With PBEsol+DMFT, we obtain for Fe1 Hf1 Mn1 Rh1 in F-43m a max. long-lived d moment (PM state) of 3.677 μ_B and a highest instantaneous on-site magnetic moment of the d electrons of 3.820 μ_B.
With PBEsol+DMFT, we obtain for Al1 Fe3 Pt12 in P4/mmm a max. long-lived d moment (PM state) of 2.875 μ_B and a highest instantaneous on-site magnetic moment of the d electrons of 3.019 μ_B.
Calculations on Ge2 La1 Ni1 Sn1 in I4mm with PBEsol+DMFT yield a max. long-lived d moment (PM state) of 0.029 μ_B, a highest instantaneous on-site magnetic moment of the d electrons of 0.967 μ_B and an effective mass enhancement of 1.046.
Calculations on Au7 Mn1 in I4/mmm with PBEsol+DMFT yield a max. long-lived d moment (PM state) of 3.903 μ_B and a highest instantaneous on-site magnetic moment of the d electrons of 3.971 μ_B.
With PBEsol+DMFT, we obtain for Te3 V1 in Cmcm (at 1 GPa) a max. long-lived d moment (PM state) of 0.284 μ_B, a highest instantaneous on-site magnetic moment of the d electrons of 1.938 μ_B and an effective mass enhancement of 1.208.
With PBEsol+DMFT, we obtain for Na2NiPbO4 in P2/m a max. long-lived d moment (PM state) of 1.889 μ_B and a highest instantaneous on-site magnetic moment of the d electrons of 1.921 μ_B.
Calculations on Mo1 Nb1 Se1 Te3 in P3m1 (on the lattice of MoVSeTe3) with PBEsol+DMFT yield a max. long-lived d moment (PM state) of 0.314 μ_B, a highest instantaneous on-site magnetic moment of the d electrons of 1.800 μ_B and an effective mass enhancement of 1.190.
Calculations on C1 Ta2 Ti1 in Cmmm (on the lattice of ZrTa2C) with PBEsol+DMFT yield a max. long-lived d moment (PM state) of 0.191 μ_B, a highest instantaneous on-site magnetic moment of the d electrons of 1.584 μ_B and an effective mass enhancement of 1.130.
With PBEsol+DMFT, we obtain for Co3 Si2 in R-3m a max. long-lived d moment (PM state) of 0.204 μ_B, a highest instantaneous on-site magnetic moment of the d electrons of 1.380 μ_B and an effective mass enhancement of 1.454.
Calculations on Al1 Mo1 O2 in R-3m with PBEsol+DMFT yield a max. long-lived d moment (PM state) of 0.110 μ_B, a highest instantaneous on-site magnetic moment of the d electrons of 1.622 μ_B and an effective mass enhancement of 1.133.
Calculations on Co2NiIn in P4/mmm with PBEsol+DMFT yield a max. long-lived d moment (PM state) of 1.256 μ_B, a highest instantaneous on-site magnetic moment of the d electrons of 1.720 μ_B and an effective mass enhancement of 4.171.
With PBEsol+DMFT, we obtain for RhAgP2O8 in C2/m (+3% biaxial strain in the (001) plane, other dimensions held) a max. long-lived d moment (PM state) of 0.064 μ_B, a highest instantaneous on-site magnetic moment of the d electrons of 1.088 μ_B and an effective mass enhancement of 1.024.
Calculations on Cr1 O6 Sc1 Ti2 in R3 with PBEsol+DMFT yield a max. long-lived d moment (PM state) of 2.854 μ_B and a highest instantaneous on-site magnetic moment of the d electrons of 2.995 μ_B.
Calculations on Ba2SrFeS6 in I4/m with PBEsol+DMFT yield a max. long-lived d moment (PM state) of 3.077 μ_B and a highest instantaneous on-site magnetic moment of the d electrons of 3.308 μ_B.
With PBEsol+DMFT, we obtain for Co1 Cu1 Se4 Sn1 in Imma a max. long-lived d moment (PM state) of 0.146 μ_B and a highest instantaneous on-site magnetic moment of the d electrons of 1.345 μ_B.
With PBEsol+DMFT, we obtain for Cr2 Se3 in P-31c (+2% biaxial strain in the (0001) plane) a max. long-lived d moment (PM state) of 3.289 μ_B and a highest instantaneous on-site magnetic moment of the d electrons of 3.515 μ_B.
Calculations on Ti2NbMoSe8 in Cm with PBEsol+DMFT yield a max. long-lived d moment (PM state) of 0.402 μ_B, a highest instantaneous on-site magnetic moment of the d electrons of 1.833 μ_B and an effective mass enhancement of 1.236.
Calculations on O6 Pd1 Pt1 Se2 in P-1 with PBEsol+DMFT yield a max. long-lived d moment (PM state) of 0.000 μ_B and a highest instantaneous on-site magnetic moment of the d electrons of 0.799 μ_B.
With PBEsol+DMFT, we obtain for Cr3Al2B2 in Cmmm (remark: not the ground state) a max. long-lived d moment (PM state) of 2.393 μ_B and a highest instantaneous on-site magnetic moment of the d electrons of 2.906 μ_B.
With PBEsol+DMFT, we obtain for Ti2Co3Ni2Al3 in P4mm (+4.5% uniaxial strain along [100]) a max. long-lived d moment (PM state) of 0.403 μ_B, a highest instantaneous on-site magnetic moment of the d electrons of 1.624 μ_B and an effective mass enhancement of 1.437.
With PBEsol+DMFT, we obtain for O1 V2 Zn1 in Cmcm a max. long-lived d moment (PM state) of 0.396 μ_B, a highest instantaneous on-site magnetic moment of the d electrons of 1.921 μ_B and an effective mass enhancement of 1.514.
With PBEsol+DMFT, we obtain for Ca1 Cl6 Rh1 in R-3 a max. long-lived d moment (PM state) of 0.521 μ_B, a highest instantaneous on-site magnetic moment of the d electrons of 1.365 μ_B and an effective mass enhancement of 1.515.
With PBEsol+DMFT, we obtain for Ca2 O8 V3 in C2/m (-0.75% biaxial strain in the (001) plane) a max. long-lived d moment (PM state) of 0.991 μ_B and a highest instantaneous on-site magnetic moment of the d electrons of 1.562 μ_B.
Calculations on P1 Pd2 Sn1 Sr1 in I4mm (-1.2% biaxial strain in the (001) plane) with PBEsol+DMFT yield a max. long-lived d moment (PM state) of 0.017 μ_B, a highest instantaneous on-site magnetic moment of the d electrons of 0.683 μ_B and an effective mass enhancement of 1.014.